Crystal  Space group  Functional  Minimum optical phonon frequency ω$_{min}$ at the Γ point (imaginary modes negative) [cm-1]
TaZrCrRu  P4mm, No. 99  HSE06  123.1